Simulation summary

## Sr₂AgWO₆ [C2/m]
r²SCAN results
distance to the next valence band of its spin: 0.37 eV

## Li₄FeO₄ [P1̄]
r²SCAN+U results
distance to the next valence band of its spin: 0.16 eV

## LiSm₂MnS₅ [Cmc2₁]
r²SCAN results
distance to the next valence band of its spin: 0.01 eV

## K₂NaMnO₄ [Fddd]
r²SCAN+U results
distance to the next valence band of its spin: 0.00 eV

## KCo₂ScF₈ [C2/m]
r²SCAN+U results
distance to the next valence band of its spin: 0.15 eV

## AgMnVO4 [Pnma]
r²SCAN+U results
distance to the next valence band of its spin: 0.00 eV

## La₂MnO₆ [C2/c]
r²SCAN+U results
distance to the next valence band of its spin: 0.09 eV

## UHSe₂ [R3m]
r²SCAN+rVV10 results
distance to the next valence band of its spin: 0.65 eV